Simulation summary

Formula  Symmetry  Case  Method  Remark  Result
monoclinic Mg3TeSe2  No. 9  Te self-interstitial (Te_i)  r2SCAN+rVV10 with HSE06 band edges  -  transition level above valence band (+2/0) 1.02 eV; transition level below conduction band (+2/0) 2.23 eV; transition level above valence band (0/-2) 2.89 eV; transition level below conduction band (0/-2) 0.36 eV
monoclinic RbTmP4O12  No. 14  N on the O site (N_O), site 4e at 0.27 0.05 0.6  HSE06  further charges may be stable; 4f levels left out  transition level above valence band (0/-1) 2.49 eV; transition level below conduction band (0/-1) 5.09 eV
tetragonal Li2SrGeS4  No. 121  Co on the Li site (Co_Li)  HSE06  -  transition level above valence band (+1/0) 2.02 eV; transition level below conduction band (+1/0) 1.23 eV
Au3SnP7  P21/m  interstitial H  DD-RSH-CAM  further charges may be stable  transition level above valence band (+1/-1) 0.32 eV; transition level below conduction band (+1/-1) 0.07 eV